Relaxed structures from a DFT study of interstitial O near the interface of amorphous Al2O3 on amorphous In3GaZn2O8

They can include metastable forms and reference structures, such as a clean host or a free molecule. Learned potentials proposed many of the starting structures, and made any amorphous part.

A periodic cell (Al52Ga10In30O159Zn20, charge -2), relaxed in r2SCAN:
271
Lattice="11 0 0 0 11 0 0 0 26.1985" pbc="T T T"
O 0.366 10.042 0.21
O 7.546 9.433 0.258
In 8.281 3.488 0.36
In 2.569 3.716 0.638
O 5.56 7.127 0.648
Zn 6.946 0.208 0.81
Zn 3.643 0.316 0.788
Ga 5.745 5.229 1.049
O 9.233 5.163 1.011
O 5.987 3.167 1.148
In 3.486 7.427 1.107
In 9.41 9.093 1.091
O 1.333 7.705 1.165
O 3.866 5.189 1.42
In 0.102 6.003 1.425
Zn 0.063 2.388 1.627
O 9.193 2.23 1.711
O 3.293 9.653 1.744
O 3.307 2.02 1.917
Zn 1.359 9.712 1.959
O 1.052 3.95 2.269
O 5.858 0.096 2.423
O 9.458 7.469 2.405
O 0.88 0.774 2.579
O 8.865 10.513 2.568
Zn 8.47 5.7 2.722
In 5.349 2.105 2.796
O 6.539 5.607 2.758
O 3.95 7.248 3.167
Zn 4.157 5.179 3.429
Ga 10.331 0.076 3.528
Ga 2.356 1.539 3.483
Zn 8.88 2.72 3.535
O 0.588 6.491 3.603
O 0.251 9.422 3.614
In 4.3 9.445 3.579
O 7.175 1.957 3.939
O 9.46 4.493 4.021
Ga 10.21 7.711 4.116
O 4.746 3.516 4.191
O 6.176 8.917 4.204
In 7.28 10.703 4.164
O 3.575 0.372 4.272
In 0.673 4.418 4.313
Zn 2.326 7.109 4.293
O 10.059 1.504 4.602
In 6.447 6.877 4.578
O 2.679 5.276 4.813
O 1.796 2.58 4.895
O 8.562 7.129 5.002
O 2.944 8.723 5.201
Zn 1.185 9.494 5.367
In 6.319 2.881 5.631
O 8.878 10.18 5.56
O 6.883 4.999 5.692
O 10.87 8.088 5.879
O 6.343 0.5 5.977
Zn 4.311 0.524 6.059
In 8.994 4.965 6.081
O 5.114 6.883 6.207
In 3.137 3.94 6.254
O 0.158 4.87 6.289
In 9.227 1.043 6.504
Zn 1.192 1.63 6.549
O 4.511 2.402 6.614
O 8.136 2.942 6.734
In 8.916 8.411 6.848
O 1.084 10.694 6.825
Zn 0.412 6.579 7.089
In 3.898 8.24 7.105
Zn 5.879 5.501 7.325
O 10.615 2.155 7.463
O 9.389 6.411 7.642
O 4.304 10.286 7.574
O 2.14 2.85 7.772
O 1.804 7.779 7.849
O 7.151 8.714 7.891
In 6.467 10.766 7.984
O 4.174 4.754 8.073
Ga 0.922 9.487 8.187
O 8.408 0.543 8.392
In 4.018 2.572 8.726
O 10.175 9.118 8.726
In 7.821 2.807 8.845
O 5.986 1.756 8.886
O 6.833 4.876 8.924
In 0.39 3.049 9.147
O 4.423 7.973 9.166
Zn 8.661 5.621 9.267
O 9.455 3.884 9.713
In 6.573 8.157 9.847
O 1.825 9.667 9.775
In 3.989 10.079 9.836
Zn 2.267 7.589 9.856
O 3.337 1.053 9.979
In 4.773 5.311 10.068
O 6.12 10.196 10.087
In 9.278 0.128 10.245
O 10.948 1.285 10.265
Ga 10.148 8.093 10.328
O 1.823 3.842 10.412
O 8.496 7.237 10.374
O 0.509 6.933 10.579
Zn 1.593 0.437 10.682
O 4.593 3.33 10.698
O 7.988 1.738 10.836
Zn 5.97 1.704 10.869
O 3.197 6.408 11.083
O 6.005 6.584 11.191
O 9.89 9.541 11.508
Ga 2.973 2.885 11.611
In 9.166 3.021 11.941
In 1.407 5.432 11.897
O 3.644 9.484 11.869
Zn 7.862 6.463 12.151
O 2.071 1.41 12.305
O 10.806 4.092 12.411
In 4.501 7.568 12.38
O 5.474 1.363 12.628
O 7.925 4.609 12.607
O 6.218 8.747 12.756
Zn 5.34 10.466 12.811
O 2.921 4.229 12.859
O 9.934 1.414 13.236
Ga 10.005 8.958 13.32
O 8.712 7.623 13.437
Ga 0.744 1.493 13.564
O 0.704 8.444 13.742
In 2.562 9.588 13.768
O 0.832 5.804 14.004
Al 10.914 4.346 14.142
O 3.386 7.573 14.067
Ga 5.955 2.151 14.19
O 5.705 3.998 14.235
Al 7.559 4.342 14.324
Zn 3.881 4.586 14.383
O 4.263 10.572 14.417
O 7.748 2.548 14.497
O 1.206 0.037 14.58
O 0.938 2.991 14.63
In 7.236 8.715 14.565
O 9.412 9.9 14.784
O 6.853 10.792 14.897
O 9.431 4.649 15.047
Al 0.694 7.201 15.039
In 8.93 0.964 15.183
O 7.267 5.798 15.376
Al 5.304 10.892 15.754
O 5.207 1.674 15.86
Al 3.553 7.634 15.909
O 5.528 7.772 15.904
O 4.044 5.782 15.971
Al 8.932 6.14 16.039
O 10.178 7.396 15.951
O 2.703 9.247 15.978
O 2.996 3.53 16.255
O 1.872 6.793 16.27
Al 1.616 10.585 16.261
Al 1.198 2.633 16.355
Al 5.773 5.93 16.401
O 10.401 2.088 16.516
Al 9.518 9.351 16.536
O 7.989 8.364 16.582
Al 2.37 5.159 16.731
O 2.054 1.178 16.893
Al 4.547 2.919 16.912
O 0.665 4.244 17.093
O 0.196 9.856 17.055
O 8.633 10.924 17.088
O 5.756 4.2 17.199
Al 9.782 3.528 17.328
O 5.293 9.949 17.289
Al 6.412 8.376 17.413
O 8.839 5.096 17.535
O 8.039 2.713 17.7
O 6.543 6.499 17.942
O 3.815 7.769 17.926
Al 7.281 4.287 18.078
Al 8.02 1.042 18.292
Al 3.963 9.449 18.348
O 4.237 2.101 18.429
O 2.506 10.373 18.435
O 2.528 5.275 18.492
Al 2.614 1.23 18.697
Al 0.775 9.651 18.739
O 1.405 2.513 18.987
Al 2.65 6.957 18.956
O 6.489 0.586 19.113
Al 1.058 4.338 19.07
O 10.166 3.478 19.155
O 1.281 8.014 19.187
O 6.754 8.635 19.172
O 10.07 9.07 19.306
O 10.998 5.746 19.445
O 9.227 1.007 19.59
Al 7.155 6.897 19.587
Al 10.829 1.86 19.667
O 0.514 0.119 19.771
O 7.463 4.668 19.82
Al 5.125 1.573 19.913
Al 9.377 5.026 19.911
Al 10.602 7.435 19.898
O 8.851 6.792 20.002
O 4.508 9.409 20.156
Al 6.39 10.059 20.232
Al 9.546 10.408 20.31
O 3.407 0.963 20.398
O 3.389 6.811 20.557
O 5.918 6.434 20.813
O 5.894 2.876 20.945
O 1.792 4.346 20.935
O 7.98 10.137 21.047
Al 6.145 4.683 21.251
Al 4.792 7.811 21.268
O 5.617 0.404 21.376
O 0.382 1.912 21.407
Al 3.776 10.552 21.456
Al 0.856 0.186 21.607
O 9.795 4.634 21.615
Al 2.916 5.524 21.649
O 0.11 7.433 21.622
O 2.063 9.881 21.612
O 10.326 10.386 21.896
O 6.119 8.777 22.021
Al 1.376 3.111 22.112
O 4.347 4.607 22.2
Al 6.487 1.747 22.256
Al 1.672 8.162 22.391
Al 0.084 5.749 22.501
O 3.588 8.247 22.596
Al 7.542 9.533 22.625
O 8.151 2.264 22.706
O 7.162 4.848 22.802
O 1.851 6.317 22.818
O 2.767 2.418 23.019
Al 8.8 4.061 22.969
O 0.63 4.059 23.347
O 3.996 10.927 23.288
O 1.023 0.436 23.517
Al 4.142 3.421 23.501
O 8.901 8.824 23.53
Al 10.355 9.899 23.54
O 7.065 0.035 23.606
O 5.585 2.397 23.675
O 9.807 5.864 23.773
Al 2.674 0.87 23.912
O 0.715 8.779 23.889
O 4.961 6.391 24.14
Al 8.448 1.355 24.235
Al 6.513 5.715 24.226
Al 4.11 7.871 24.21
Al 5.418 10.756 24.34
Al 9.2 7.312 24.463
O 9.799 0.264 24.63
O 9.327 3.369 24.606
O 5.35 9.06 24.839
O 7.513 7.039 24.891
Al 0.049 3.844 24.965
O 3.999 3.373 25.291
Al 0.538 0.593 25.359
O 2.796 8.02 25.361
O 2.366 0.625 25.593
Al 5.681 2.574 25.583
O 6.567 4.543 25.556
Al 1.005 8.375 25.641
O 7.447 1.748 25.659
O 5.186 0.738 25.812
O 10.236 7.745 25.819
Al 6.516 8.169 25.84
O 0.449 2.319 25.865
O 1.008 4.939 25.977

A periodic cell (Al52Ga10In30O159Zn20, charge +2), relaxed in r2SCAN:
271
Lattice="11 0 0 0 11 0 0 0 26.1985" pbc="T T T"
O 7.531 9.492 0.238
O 0.297 10.081 0.216
In 8.216 3.527 0.415
In 2.549 3.769 0.649
O 5.526 7.18 0.61
Zn 6.916 0.248 0.805
Zn 3.562 0.358 0.762
O 9.22 5.19 0.993
Ga 5.721 5.295 1.045
In 3.453 7.471 1.096
O 1.304 7.753 1.15
In 9.386 9.124 1.071
O 5.971 3.199 1.154
O 3.848 5.235 1.422
In 0.081 6.046 1.399
Zn 0.041 2.439 1.624
O 9.176 2.243 1.712
O 3.259 9.691 1.726
O 3.279 2.046 1.91
Zn 1.327 9.726 1.954
O 1.038 3.99 2.265
O 5.845 0.112 2.434
O 9.456 7.502 2.387
O 0.858 0.811 2.57
O 8.853 10.527 2.587
Zn 8.455 5.749 2.694
In 5.316 2.123 2.788
O 6.521 5.655 2.753
O 3.95 7.285 3.158
Zn 4.134 5.207 3.419
Ga 10.324 0.119 3.513
Ga 2.335 1.553 3.477
Zn 8.874 2.741 3.534
In 4.303 9.484 3.538
O 0.582 6.524 3.603
O 0.24 9.459 3.625
O 7.16 1.981 3.922
O 9.447 4.524 3.992
Ga 10.211 7.752 4.096
In 7.278 10.723 4.144
O 4.699 3.531 4.211
O 6.154 8.96 4.243
O 3.565 0.396 4.268
In 0.651 4.454 4.304
Zn 2.325 7.143 4.276
O 10.052 1.526 4.629
In 6.423 6.92 4.557
O 2.654 5.307 4.824
O 1.768 2.581 4.909
O 8.555 7.152 4.989
O 2.967 8.741 5.207
Zn 1.203 9.52 5.34
In 6.321 2.886 5.607
O 8.86 10.196 5.589
O 6.855 4.999 5.665
O 10.887 8.106 5.879
Zn 4.325 0.501 6.034
O 6.37 0.539 5.996
In 8.962 5.038 6.015
In 3.145 3.881 6.158
O 0.108 4.82 6.315
O 5.159 6.939 6.254
In 9.177 1.056 6.495
Zn 1.182 1.596 6.546
O 4.512 2.377 6.614
O 8.168 2.968 6.728
In 8.927 8.439 6.827
O 1.266 10.66 6.849
Zn 0.41 6.563 7.027
In 3.892 8.277 7.095
Zn 5.848 5.478 7.274
O 10.646 1.861 7.649
O 9.365 6.454 7.606
O 4.326 10.325 7.625
O 2.108 2.887 7.774
O 1.812 7.73 7.865
O 7.164 8.767 7.9
In 6.457 10.784 7.989
O 4.173 4.714 8.059
Ga 0.951 9.44 8.163
O 8.358 0.61 8.448
In 4.003 2.551 8.678
O 10.218 9.108 8.724
In 7.765 2.829 8.79
O 5.942 1.735 8.931
O 6.831 4.838 8.893
In 0.371 3.092 9.091
Zn 8.58 5.74 9.189
O 4.363 8.024 9.213
O 9.458 4.011 9.668
Zn 2.283 7.473 9.801
In 6.565 8.162 9.784
O 1.845 9.671 9.796
In 3.981 10.121 9.844
O 3.258 1.123 10.042
In 4.816 5.247 9.992
O 6.106 10.191 10.202
In 9.256 0.244 10.261
O 8.514 7.283 10.403
Ga 10.176 8.134 10.358
Zn 1.467 0.426 10.523
O 1.684 3.807 10.53
O 10.88 1.478 10.556
O 4.587 3.304 10.733
O 0.542 6.964 10.708
Zn 5.954 1.705 10.895
O 7.96 1.919 10.875
O 3.205 6.286 11.069
O 6.04 6.53 11.057
O 9.884 9.637 11.447
Ga 2.961 2.798 11.54
In 8.971 3.511 11.688
In 1.431 5.375 11.946
O 3.856 9.521 11.97
O 1.965 1.296 12.241
Zn 7.86 6.796 12.251
In 4.561 7.434 12.258
O 5.571 1.174 12.66
Zn 5.659 10.271 12.75
O 10.68 3.554 12.767
O 8.002 4.915 12.809
O 6.318 8.439 12.803
O 2.808 4.016 12.946
Ga 0.394 1.829 13.035
Ga 9.995 9.491 13.37
O 10.238 0.47 13.455
O 8.883 7.918 13.482
In 2.549 9.377 13.557
O 0.588 5.708 13.867
O 3.416 7.469 13.927
O 0.64 8.654 13.887
O 2.59 0.602 14.086
Ga 6.125 1.928 14.24
O 3.816 0.777 14.266
O 5.82 3.771 14.28
O 7.952 2.383 14.374
Al 7.623 4.237 14.422
Zn 3.968 4.262 14.372
Al 10.981 4.178 14.58
O 0.737 2.548 14.715
In 7.274 8.556 14.673
O 6.45 10.487 14.706
Al 0.673 7.133 14.872
O 9.332 9.861 15.157
In 9.266 0.989 15.345
O 9.357 4.423 15.379
O 7.266 5.708 15.461
O 3.056 9.357 15.625
O 4.056 5.709 15.837
Al 3.646 7.57 15.777
O 10.265 7.196 15.948
O 5.453 1.582 16.012
O 1.938 6.852 16.044
O 5.619 7.667 15.951
O 3.053 3.425 16.21
Al 8.851 6.143 16.222
Al 6.212 0.023 16.36
O 0.692 4.348 16.42
Al 5.728 5.834 16.425
Al 1.247 2.545 16.453
Al 9.823 8.85 16.501
Al 2.368 5.147 16.559
Al 1.996 10.312 16.579
O 8.153 8.105 16.747
O 2.049 1.01 16.799
O 10.391 2.038 16.847
O 7.874 0.332 16.895
Al 4.57 2.819 16.958
O 0.388 9.64 16.998
Al 9.628 3.61 17.27
O 5.679 4.177 17.27
O 5.51 9.785 17.399
Al 6.518 8.194 17.526
O 8.84 5.216 17.74
O 7.971 2.904 17.816
O 3.789 7.717 17.827
O 6.516 6.376 18.041
Al 7.174 4.462 18.198
O 2.402 5.284 18.332
O 2.661 10.2 18.267
Al 7.872 1.25 18.39
O 4.173 1.992 18.446
Al 4.149 9.319 18.409
O 1.432 2.64 18.596
Al 2.526 1.146 18.721
Al 0.821 9.613 18.779
Al 2.648 6.918 18.922
O 10.244 3.555 19.061
O 6.423 0.612 19.18
Al 1.102 4.373 19.211
O 1.295 7.992 19.197
O 6.775 8.547 19.271
O 10.11 9.132 19.26
O 9.298 0.923 19.385
Al 10.857 1.878 19.376
O 0.822 0.276 19.454
O 0.04 5.782 19.473
Al 7.162 6.821 19.757
O 7.443 4.748 19.933
Al 9.393 5.066 19.875
Al 10.612 7.456 19.939
Al 5.031 1.558 19.992
O 8.885 6.841 20.023
O 4.495 9.357 20.172
Al 6.331 10.004 20.334
Al 9.408 10.39 20.272
O 3.287 0.916 20.418
O 3.405 6.755 20.508
O 1.856 4.293 20.891
O 5.887 6.411 20.923
O 5.862 2.845 20.98
O 0.44 1.968 21.136
O 7.921 10.24 21.094
Al 4.778 7.773 21.326
Al 0.932 0.263 21.434
O 5.504 0.378 21.393
Al 6.089 4.647 21.357
O 2.012 9.844 21.484
Al 3.736 10.5 21.496
O 9.794 4.66 21.578
O 0.065 7.488 21.646
Al 2.917 5.516 21.657
O 10.394 10.456 21.694
O 6.123 8.807 21.98
Al 1.322 3.099 22.093
O 4.325 4.595 22.224
Al 6.469 1.685 22.325
Al 1.634 8.191 22.386
Al 0.035 5.784 22.505
O 3.552 8.29 22.572
O 8.132 2.306 22.682
Al 7.499 9.596 22.69
O 7.138 4.864 22.846
O 1.813 6.322 22.762
O 2.721 2.448 23.01
Al 8.784 4.124 22.954
O 0.567 4.062 23.311
O 3.913 10.922 23.298
O 0.974 0.495 23.355
Al 10.409 10.042 23.4
Al 4.103 3.419 23.53
O 8.946 8.932 23.464
O 6.957 0.103 23.562
O 5.539 2.397 23.696
O 9.739 5.897 23.74
Al 2.595 0.89 23.873
O 0.714 8.873 23.853
O 4.949 6.459 24.054
Al 6.496 5.783 24.239
Al 4.082 7.924 24.21
Al 8.533 1.567 24.269
Al 9.19 7.399 24.409
Al 5.348 10.819 24.355
O 9.806 0.353 24.549
O 9.3 3.371 24.593
O 7.493 7.146 24.83
O 5.322 9.113 24.817
Al 0.029 3.861 24.962
O 3.966 3.398 25.309
O 2.755 8.047 25.337
Al 0.472 0.621 25.381
O 2.283 0.601 25.539
Al 5.645 2.593 25.6
O 6.543 4.629 25.583
Al 0.969 8.429 25.616
O 7.423 1.796 25.652
O 5.137 0.777 25.838
O 10.225 7.774 25.779
Al 6.494 8.236 25.827
O 0.418 2.345 25.859
O 0.987 4.967 25.952

A periodic cell (Al52Ga10In30O159Zn20, charge -1, net moment 1 μB), relaxed in r2SCAN:
271
Lattice="11 0 0 0 11 0 0 0 26.1985" pbc="T T T"
O 7.542 9.469 0.249
O 0.342 10.069 0.2
In 8.256 3.521 0.376
In 2.558 3.739 0.635
O 5.551 7.16 0.638
Zn 6.941 0.239 0.806
Zn 3.613 0.338 0.773
O 9.228 5.187 1.002
Ga 5.736 5.266 1.041
O 5.98 3.196 1.148
In 3.471 7.45 1.096
In 9.403 9.11 1.074
O 1.318 7.734 1.157
O 3.858 5.212 1.417
In 0.093 6.03 1.407
Zn 0.053 2.408 1.618
O 9.183 2.247 1.705
O 3.282 9.674 1.735
O 3.303 2.033 1.919
Zn 1.346 9.724 1.947
O 1.047 3.966 2.259
O 5.859 0.112 2.428
O 9.45 7.493 2.402
O 0.872 0.788 2.569
O 8.863 10.523 2.567
Zn 8.47 5.721 2.714
In 5.344 2.124 2.792
O 6.536 5.625 2.751
O 3.938 7.261 3.156
Zn 4.139 5.185 3.421
Ga 10.331 0.086 3.518
Ga 2.351 1.536 3.479
Zn 8.873 2.726 3.531
O 0.575 6.502 3.599
O 0.253 9.434 3.619
In 4.293 9.447 3.566
O 7.168 1.964 3.942
O 9.455 4.501 4.006
Ga 10.205 7.731 4.112
O 4.728 3.524 4.209
O 6.164 8.921 4.21
In 7.276 10.701 4.151
O 3.557 0.359 4.277
In 0.663 4.425 4.305
Zn 2.313 7.112 4.277
O 10.055 1.509 4.602
In 6.44 6.878 4.561
O 2.664 5.28 4.813
O 1.787 2.574 4.896
O 8.557 7.128 5.001
O 2.944 8.707 5.21
Zn 1.191 9.496 5.363
In 6.327 2.868 5.641
O 8.874 10.165 5.551
O 6.884 4.983 5.675
O 10.866 8.093 5.887
Zn 4.334 0.484 6.045
O 6.366 0.489 5.995
In 8.985 4.982 6.059
In 3.157 3.899 6.203
O 5.129 6.863 6.204
O 0.135 4.846 6.292
In 9.206 1.034 6.483
Zn 1.19 1.615 6.552
O 4.516 2.36 6.61
O 8.157 2.942 6.735
In 8.9 8.409 6.841
O 1.121 10.674 6.839
Zn 0.406 6.564 7.067
In 3.889 8.193 7.095
Zn 5.896 5.481 7.313
O 10.617 2.054 7.521
O 9.388 6.423 7.64
O 4.328 10.239 7.564
O 2.14 2.86 7.764
O 1.787 7.753 7.871
O 7.167 8.7 7.944
In 6.47 10.745 8.01
O 4.189 4.718 8.051
Ga 0.91 9.462 8.185
O 8.404 0.52 8.377
In 4.032 2.545 8.704
In 7.861 2.801 8.838
O 10.163 9.132 8.768
O 6.007 1.751 8.906
O 6.848 4.853 8.912
In 0.402 3.064 9.123
Zn 8.661 5.622 9.248
O 4.421 7.902 9.162
O 9.491 3.91 9.727
O 1.803 9.663 9.783
In 3.963 10.045 9.767
O 3.328 1.022 9.927
Zn 2.24 7.567 9.868
In 6.568 8.112 9.888
In 4.747 5.305 10.021
O 6.079 10.144 10.132
In 9.327 0.11 10.188
O 10.941 1.347 10.36
O 1.782 3.858 10.445
O 8.487 7.187 10.428
Ga 10.121 8.076 10.352
Zn 1.596 0.476 10.639
O 4.583 3.319 10.701
O 0.498 6.946 10.653
O 8.065 1.748 10.805
Zn 6.024 1.808 10.88
O 3.168 6.374 11.092
O 5.998 6.487 11.207
O 9.851 9.532 11.522
Ga 2.963 2.926 11.602
O 3.662 9.413 11.8
In 9.254 2.995 11.925
In 1.376 5.43 11.95
Zn 7.861 6.339 12.187
O 2.147 1.402 12.302
In 4.482 7.481 12.371
O 10.797 4.126 12.544
O 5.813 1.236 12.61
Zn 5.417 10.388 12.566
O 7.934 4.494 12.735
O 6.212 8.641 12.716
O 2.912 4.234 12.884
O 10.057 1.467 13.321
Ga 9.943 8.94 13.316
O 8.702 7.549 13.466
Ga 0.879 1.523 13.608
In 2.536 9.6 13.6
O 0.664 8.468 13.778
O 0.873 5.781 14.119
O 3.394 7.709 14.075
O 4.218 10.848 14.118
Ga 5.95 1.806 14.337
O 5.62 3.701 14.319
Al 10.966 4.31 14.284
Al 7.377 4.137 14.373
Zn 3.83 4.348 14.478
O 1.311 0.005 14.581
In 7.174 8.604 14.558
O 7.719 2.382 14.675
O 1.017 2.96 14.741
O 9.287 9.924 14.738
O 6.363 10.557 14.869
Al 0.668 7.219 15.066
In 9.22 1.069 15.262
O 9.545 4.509 15.338
O 7.241 5.656 15.389
Al 4.811 10.677 15.823
O 4.032 5.802 15.918
Al 3.629 7.674 15.902
O 5.551 7.751 15.894
O 5.044 1.49 15.971
O 10.144 7.386 15.956
O 3.178 9.55 15.953
Al 8.891 6.117 16.082
O 3.021 3.574 16.321
O 1.921 6.988 16.272
Al 1.74 10.591 16.281
Al 5.747 5.891 16.441
Al 1.287 2.682 16.521
Al 9.514 9.327 16.483
O 7.982 8.342 16.57
O 10.504 2.106 16.666
Al 2.375 5.265 16.712
O 2.133 1.172 16.896
Al 4.534 2.852 16.975
O 0.695 4.378 17.039
O 0.276 9.797 16.952
O 8.633 10.936 17.008
Al 9.798 3.663 17.205
O 5.731 4.169 17.24
Al 6.423 8.375 17.445
O 5.339 9.904 17.382
O 8.792 5.17 17.631
O 8.057 2.73 17.657
O 3.821 7.768 17.92
O 6.493 6.525 17.953
Al 7.27 4.251 18.114
Al 8.012 1.058 18.243
Al 4.011 9.417 18.425
O 2.547 10.32 18.366
O 4.198 2.086 18.504
O 2.532 5.34 18.473
Al 0.795 9.674 18.695
Al 2.554 1.182 18.761
O 1.421 2.602 18.822
Al 1.06 4.411 19.048
Al 2.653 6.995 18.98
O 6.512 0.612 19.128
O 10.179 3.541 19.087
O 1.28 8.05 19.189
O 6.788 8.641 19.202
O 10.093 9.145 19.269
O 0.003 5.806 19.427
O 9.274 0.989 19.502
Al 10.838 1.915 19.539
O 0.693 0.243 19.608
Al 7.144 6.889 19.606
O 7.44 4.689 19.836
Al 9.376 5.068 19.855
Al 10.596 7.482 19.892
Al 5.107 1.573 19.953
O 8.85 6.836 19.984
O 4.519 9.397 20.19
Al 6.386 10.074 20.241
Al 9.472 10.42 20.292
O 3.35 0.941 20.446
O 3.389 6.839 20.575
O 5.909 6.439 20.832
O 1.794 4.366 20.901
O 5.883 2.872 20.974
O 7.955 10.191 21.079
O 0.405 1.956 21.292
Al 6.128 4.682 21.271
Al 4.805 7.809 21.313
O 5.587 0.402 21.374
Al 0.909 0.238 21.483
Al 3.769 10.527 21.493
O 9.784 4.676 21.572
Al 2.905 5.538 21.645
O 0.088 7.475 21.614
O 2.046 9.875 21.569
O 10.379 10.436 21.784
Al 1.352 3.14 22.083
O 6.129 8.781 22.052
O 4.332 4.624 22.203
Al 6.488 1.73 22.288
Al 1.658 8.188 22.379
Al 0.055 5.784 22.473
O 3.579 8.298 22.602
O 8.149 2.306 22.686
Al 7.525 9.578 22.661
O 7.15 4.875 22.808
O 1.827 6.339 22.796
Al 8.798 4.116 22.943
O 2.737 2.456 23.015
O 0.587 4.077 23.317
O 3.973 10.953 23.299
O 0.999 0.461 23.46
Al 4.127 3.437 23.502
O 8.938 8.903 23.502
Al 10.402 9.996 23.459
O 7.023 0.095 23.586
O 5.567 2.413 23.684
O 9.768 5.894 23.74
Al 2.639 0.898 23.887
O 0.712 8.825 23.868
O 4.959 6.439 24.116
Al 8.497 1.485 24.246
Al 6.511 5.762 24.221
Al 4.103 7.916 24.216
Al 9.203 7.373 24.422
Al 5.398 10.803 24.352
O 9.802 0.326 24.587
O 9.312 3.376 24.592
O 7.511 7.105 24.857
O 5.334 9.106 24.85
Al 0.041 3.861 24.951
Al 0.517 0.618 25.349
O 3.987 3.4 25.293
O 2.778 8.042 25.354
O 2.34 0.64 25.568
Al 5.667 2.598 25.585
O 6.561 4.597 25.562
Al 0.988 8.407 25.621
O 7.439 1.787 25.655
O 5.172 0.772 25.83
O 10.233 7.758 25.8
Al 6.509 8.208 25.834
O 0.438 2.343 25.855
O 0.997 4.958 25.96
